Mo–ligand bond scission on Mo(110) (Mo(N(CH3)2)2* → Mo(N(CH3)2)* + N(CH3)2*) by rev-vdW-DF2 → d(Mo–N) at the transition state for the bond being cleaved 2.90 Å, magnitude of the imaginary vibrational wavenumber at the saddle point, slab kept rigid 170 1/cm, net charge on the adsorbate at the saddle point (Bader partitioning) -0.78 e, ΔZPE‡ (forward) -0.05 eV
Mo(NH2)Cl2_ads → MoCl2_ads + NH2_ads on Mo2N(001) (β phase, Mo/N surface termination) by rev-vdW-DF2 → d(Mo–N) at the transition state for the bond being cleaved 3.21 Å, magnitude of the imaginary vibrational wavenumber at the saddle point, slab kept rigid 134 1/cm, net charge on the adsorbate at the saddle point (Bader partitioning) -1.01 e, ΔZPE‡ (forward) -0.04 eV